HfO<sub>2</sub> in Pca2<sub>1</sub>, orthorhombic, (Y<sub>Hf</sub> + Ta<sub>Hf</sub>) complex, charge +1, spin 1/2, about C1 symmetry, nucleus: O with 3 Hf at 2.09 to 2.17 Å and 1 Y at 3.04 Å, 2.7 Å from the atom with the most spin by DD-PBE0 on HSE06 geometries (remark: the electron may be partly the host's own) → isotropic ¹⁷O hyperfine coupling a -7.32 MHz, axial ¹⁷O hyperfine coupling b (A∥ = a + 2b) -8.59 MHz, quadrupole coupling eQVzz/h of ¹⁷O 0.91 MHz, net spin on the atom (in its Voronoi cell) 0.049 electrons
monoclinic ZrO2 in P21/c, Nb on Zr's site next to Sc on Zr's site, charge +1, spin 1/2, about C1 symmetry, nucleus: O with 3 Zr at 2.06 to 2.23 Å, 2.61 Å from the atom with the most spin by r2SCAN on HSE06 geometries (remark: a lower, rearranged state exists; in a test radical the isotropic part was over 25% off the all-electron value) → isotropic ¹⁷O hyperfine coupling a -20.7 MHz, axial ¹⁷O hyperfine coupling b (A∥ = a + 2b) -17.1 MHz
α-Al<sub>2</sub>O<sub>3</sub> in R-3c, rhombohedral, (Ga<sub>Al</sub> + C<sub>Al</sub>) complex, charge +3, spin 1, about C1 symmetry, nucleus: O with 4 Al at 1.87 to 2.07 Å, 2.44 Å from the atom with the most spin by DD-PBE0 on HSE06 geometries → isotropic ¹⁷O hyperfine coupling a -12.1 MHz, axial ¹⁷O hyperfine coupling b (A∥ = a + 2b) -12.2 MHz, net spin on the atom (in its Voronoi cell) 0.137 electrons
HfZrO4 in Pc, Ag on Hf's site, polar orthorhombic phase, Hf and Zr in alternate (001) planes, charge 0, spin 1/2, about C1 symmetry, nucleus: O with 2 Zr at 2.09 to 2.10 Å, 1 O at 2.20 Å, 1 Ag at 2.53 Å and 1 Hf at 2.69 Å, with the most spin by HSE06 hybrid DFT → isotropic ¹⁷O hyperfine coupling a -43.4 MHz, axial ¹⁷O hyperfine coupling b (A∥ = a + 2b) -92.2 MHz, quadrupole coupling eQVzz/h of ¹⁷O -9.97 MHz, field-gradient asymmetry η 0.23, net spin on the atom (in its Voronoi cell) 0.572 electrons, net s spin on the atom (in its PAW sphere) 0.009 electrons
alpha-quartz SiO2 in P3221, Zr on Si's site next to interstitial Cu, charge +2, spin 1/2, about C1 symmetry, nucleus: O with 2 Si at 1.64 to 1.66 Å and 1 Cu at 2.28 Å, 2.28 Å from the atom with the most spin by r2SCAN on HSE06 geometries (remark: in a test radical the isotropic part was over 25% off the all-electron value) → isotropic ¹⁷O hyperfine coupling a -18.3 MHz, axial ¹⁷O hyperfine coupling b (A∥ = a + 2b) -6.55 MHz